Calculated properties

As2OSeS (space group #12); DSH; theoretical band gap: 1.84 eV
InAlPSb (010) surface (space group #9), 8.5 Å thick; HISS+SOC; EA: 3.78 eV
Cu2CdGeS2Se2 (space group #5); HSE06 hybrid DFT; theoretical width of the largest electronic gap close to EF: 1.281 eV; theoretical energy gap between occupied and unoccupied states: 1.281 eV
TiCu3 (space group P63/mmc), (10-10) surface, 9.2 Å film; GGA-PBEsol; near-Fermi-level density of states (DOS, window half-width ≈ 0.2 eV): 0.705 states/eV per atom
LaCo2GeN (space group #63); PBEsol+DMFT; largest lasting magnetic moment of any d shell in the paramagnetic regime: 0.445 μ_B; maximum equal-time d-shell moment: 1.541 μ_B; quasiparticle mass enhancement: 1.681
Ga8P3As2Sb3 (space group #156), P_i× defect, 48-site supercell; HSE06 hybrid DFT; theoretical energy gap between occupied and unoccupied states: 0.000 eV
CdGaAsS (11-20) surface (space group #160), 16.2 Å thick; MS-B86bl; theoretical band gap: 1.35 eV
Mg4Rh5Ge (space group #123); PET-OMAD-S (machine-learned potential) (remark: without LO-TO splitting); highest optical phonon frequency at Γ: 331 cm-1